DFT results

BaScO5As [C2/c, no. 15]
functional: r2SCAN
n(As 4p) per atom summed over filled states: 1.2
mean energy of the filled arsenic 4p states measured from the valence band edge: -5.24 eV
n(O 2p) per atom summed over filled states: 5.1
mean energy of the filled oxygen 2p states measured from the valence band edge: -2.53 eV

InPd6NaO8 [Pm-3, no. 200]
functional: r2SCAN
n(O 2p) per atom summed over filled states: 4.9
band center ε_2p − E_F of occupied O states: -5.12 eV

Ba6As3O2 [I4/mmm]
functional: r2SCAN+rVV10
n(O 2p) per atom summed over filled states: 5.3
band center ε_2p − E_F of occupied O states: -2.17 eV

Y2Cu4Ge3Si [P-4m2]
functional: r2SCAN
n(Ge 4p) per atom summed over filled states: 3.3
band center ε_4p − E_F of occupied Ge states: -3.46 eV
n(Si 3p) per atom summed over filled states: 3.0
band center ε_3p − E_F of occupied Si states: -3.93 eV

Ag4HfSc [P4/mmm, no. 123]
functional: r2SCAN
n(Sc 3d) per atom summed over filled states: 1.9
band center ε_3d − E_F of occupied Sc states: -2.07 eV
n(Hf 5d) per atom summed over filled states: 3.2
band center ε_5d − E_F of occupied Hf states: -2.32 eV
n(Ag 4d) per atom summed over filled states: 9.7
band center ε_4d − E_F of occupied Ag states: -5.43 eV

Cu3FeCmTi3O12 [R-3]
functional: r2SCAN+U
number of electrons in occupied 5f states per curium atom: 7.1
occupied Cm 5f band center relative to the VBM: -0.98 eV
n(Ti 3d) per atom summed over filled states: 1.9
mean energy of the filled titanium 3d states measured from the valence band edge: -3.78 eV
n(O 2p) per atom summed over filled states: 5.0
mean energy of the filled oxygen 2p states measured from the valence band edge: -3.02 eV

InNiAgF6 [P-31c, no. 163]
functional: r2SCAN+U
n(In 5p) per atom summed over filled states: 0.5
mean energy of the filled indium 5p states measured from the valence band edge: -5.18 eV
n(F 2p) per atom summed over filled states: 5.6
mean energy of the filled fluorine 2p states measured from the valence band edge: -4.27 eV

Rb2EuC2O6 [R-3m, no. 166]
functional: r2SCAN
n(C 2p) per atom summed over filled states: 1.4
mean energy of the filled carbon 2p states measured from the valence band edge: -9.77 eV
n(O 2p) per atom summed over filled states: 4.7
mean energy of the filled oxygen 2p states measured from the valence band edge: -6.87 eV

C11H19N3O3 [P1]
functional: r2SCAN+rVV10
n(N 2p) per atom summed over filled states: 3.6
mean energy of the filled nitrogen 2p states measured from the valence band edge: -4.94 eV

ordered Na0.25Li0.75ZnF3 [Im-3, no. 204]
functional: r2SCAN
n(Zn 3d) per atom summed over filled states: 10
mean energy of the filled zinc 3d states measured from the valence band edge: -3.07 eV
n(F 2p) per atom summed over filled states: 5.8
mean energy of the filled fluorine 2p states measured from the valence band edge: -2.88 eV

Ga4Rh2Zr3 [P-6, no. 174]
functional: r2SCAN
n(Zr 4d) per atom summed over filled states: 2.9
band center ε_4d − E_F of occupied Zr states: -2.29 eV
n(Rh 4d) per atom summed over filled states: 8.3
band center ε_4d − E_F of occupied Rh states: -2.99 eV
n(Ga 4s) per atom summed over filled states: 1.1
band center ε_4s − E_F of occupied Ga states: -7.01 eV

CrMgLiF6 [P-31c, no. 163]
functional: r2SCAN+U
n(Cr 3d) per atom summed over filled states: 3.9
mean energy of the filled chromium 3d states measured from the valence band edge: -2.01 eV
n(F 2p) per atom summed over filled states: 5.7
mean energy of the filled fluorine 2p states measured from the valence band edge: -3.63 eV

CrMg14CaO16 [Pmmm, no. 47]
functional: r2SCAN+U
n(Cr 3d) per atom summed over filled states: 4.5
mean energy of the filled chromium 3d states measured from the valence band edge: -2.84 eV
n(O 2p) per atom summed over filled states: 5.5
mean energy of the filled oxygen 2p states measured from the valence band edge: -5.95 eV

Mo3Cu2YbO12 [P21/m, no. 11]
functional: r2SCAN+U
n(Yb 5d) per atom summed over filled states: 1.0
band center ε_5d − E_F of occupied Yb states: -5.27 eV
n(Yb 4f) per atom summed over filled states: 13.2
band center ε_4f − E_F of occupied Yb states: -1.61 eV
n(Cu 3d) per atom summed over filled states: 9.4
band center ε_3d − E_F of occupied Cu states: -3.56 eV

AlNi4Sc2Si3 [P-4m2, no. 115]
functional: r2SCAN
n(Sc 3d) per atom summed over filled states: 1.9
band center ε_3d − E_F of occupied Sc states: -2.20 eV
n(Ni 3d) per atom summed over filled states: 8.9
band center ε_3d − E_F of occupied Ni states: -2.47 eV
n(Al 3p) per atom summed over filled states: 2.4
band center ε_3p − E_F of occupied Al states: -4.06 eV

hexagonal ZrP
functional: r2SCAN
n(Zr 4d) per atom summed over filled states: 3.1
band center ε_4d − E_F of occupied Zr states: -3.23 eV
n(P 3p) per atom summed over filled states: 3.8
band center ε_3p − E_F of occupied P states: -3.83 eV

BaGeSiS4 [P21/m, no. 11]
functional: r2SCAN+rVV10
n(Ba 5p) per atom summed over filled states: 6.0
mean energy of the filled barium 5p states measured from the valence band edge: -12.14 eV
n(Ge 4s) per atom summed over filled states: 1.8
mean energy of the filled germanium 4s states measured from the valence band edge: -6.23 eV
n(Ge 4p) per atom summed over filled states: 2.0
n(Si 3p) per atom summed over filled states: 2.2

Ti3In2S6 [P-1, no. 2]
functional: r2SCAN
n(In 5s) per atom summed over filled states: 1.7
band center ε_5s − E_F of occupied In states: -4.06 eV
n(In 5p) per atom summed over filled states: 1.1
n(Ti 3d) per atom summed over filled states: 2.7
band center ε_3d − E_F of occupied Ti states: -3.24 eV
n(S 3p) per atom summed over filled states: 4.7

LaRh5P3 [Cmcm]
functional: r2SCAN
n(La 5d) per atom summed over filled states: 2.0
band center ε_5d − E_F of occupied La states: -2.89 eV
n(La 4f) per atom summed over filled states: 0.2
band center ε_4f − E_F of occupied La states: -1.83 eV
n(Rh 4d) per atom summed over filled states: 8.3
band center ε_4d − E_F of occupied Rh states: -3.07 eV

ReInSr2O6 [P21/c, no. 14]
functional: r2SCAN
n(O 2p) per atom summed over filled states: 5.1
mean energy of the filled oxygen 2p states measured from the valence band edge: -4.42 eV

Hf15CaO31 [P1, no. 1]
functional: r2SCAN
n(Hf 5d) per atom summed over filled states: 1.7
mean energy of the filled hafnium 5d states measured from the valence band edge: -3.35 eV
n(O 2p) per atom summed over filled states: 5.0
mean energy of the filled oxygen 2p states measured from the valence band edge: -2.35 eV

LaMgNi2 [P63/mmc]
functional: r2SCAN
n(La 5d) per atom summed over filled states: 2.6
band center ε_5d − E_F of occupied La states: -2.06 eV
n(La 4f) per atom summed over filled states: 0.2
band center ε_4f − E_F of occupied La states: -1.51 eV
n(Ni 3d) per atom summed over filled states: 9.0
band center ε_3d − E_F of occupied Ni states: -1.56 eV

CeLiFr2Cl6 [Fm-3m, no. 225]
functional: r2SCAN+U
n(Ce 5d) per atom summed over filled states: 1.6
n(Ce 4f) per atom summed over filled states: 1.2
mean energy of the filled cerium 4f states measured from the valence band edge: -0.25 eV
n(Cl 3p) per atom summed over filled states: 5.6
mean energy of the filled chlorine 3p states measured from the valence band edge: -2.95 eV

Zn2Ra2Sb2O [P63/mmc, no. 194]
functional: r2SCAN+rVV10
n(O 2p) per atom summed over filled states: 5.4
mean energy of the filled oxygen 2p states measured from the valence band edge: -3.04 eV